- Cu3Al3Se4S2 (Cm): LDA excess enthalpy over a mechanical mixture of P3m1 CuAlSe2 and P3m1 CuAlS2 2.702 meV atom⁻¹